{"compound": "tetragonal Al2SiTe", "space_group": "I-42d, tetragonal", "system": "temperature: 600, carriers: electrons, doping: 19", "method": "AMSET, without screening, in r2SCAN with spin-orbit coupling", "μn at 600 K from AMSET [cm²/(V s)]": 75, "thermoelectric power from AMSET for 10¹⁹ electrons/cm³ at 600 K [μV/K]": -385, "maximum n-type power factor at 600 K (AMSET) [μW/(cm K²)]": 28.5}
{"compound": "langasite-type Sr3Ga3TaSi2O14", "method": "G₀W₀@r2SCAN (with r2SCAN's spin-orbit coupling added)", "calculated direct bandgap Eg,dir (G0W0 with SOC) [eV]": 6.74, "calculated minimum direct gap minus fundamental gap from G0W0 with spin-orbit coupling [eV]": 0.06}
{"compound": "triclinic MnSb4O12", "space_group": "P1, triclinic", "method": "r2SCAN+U", "elastic shear modulus [GPa]": 83, "Young's modulus (Y) [GPa]": 204}
{"compound": "trigonal V2C", "space_group": "P-3m1, trigonal", "method": "r²SCAN", "magnetic moment [Bohr magnetons per atom]": 0.0}
{"compound": "trigonal Mg2Ga2Se5", "space_group": "P-3m1, trigonal", "method": "r2SCAN+rVV10", "r2SCAN-BTE κl ∥ a at 300 K [W/(m K)]": 7.50, "phonon thermal conductivity along b at 300 K from r²SCAN Boltzmann transport calculations [W/(m K)]": 7.50, "r2SCAN BTE lattice thermal conductivity along c at 300 K [W/(m K)]": 1.00, "phonon mean free path at which the normalized cumulative κL reaches 0.5 (BTE with r2SCAN, T = 300 K) [nm]": 31.3, "κL (avg., isotopically pure, 300 K, r2SCAN-BTE) [W/(m K)]": 5.46, "4ph scattering rate Γ_4ph normalised by the total rate for heat-carrying modes at 300 K (BTE with r2SCAN force constants) [%]": 8.3}
{"compound": "hexagonal ordered ScSe0.5S0.5", "space_group": "P63/mmc, hexagonal", "method": "r²SCAN", "magnetic moment [Bohr magnetons per atom]": 0.0}
{"compound": "Th2Rh2Hg", "space_group": "P4/mbm", "method": "rev-vdW-DF2", "ΔHf [eV/atom]": -0.8}
{"compound": "cubic Sc2Zr2O7", "space_group": "Fd-3m, cubic", "method": "DD-r2SCANH with spin-orbit coupling", "difference between the lowest direct and fundamental band gaps (E_dir − Eg) in DD-r2SCANH [eV]": 0.04}